DFT results

With ωB97X-D3(BJ), we obtain for gaseous VI3 (name: vanadium triiodide) a distance between the central V atom and a coordinating I atom of 2.492 Å, a min ∠I-V-I of 118 ° and a largest angle subtended at V by two I atoms of 121 °.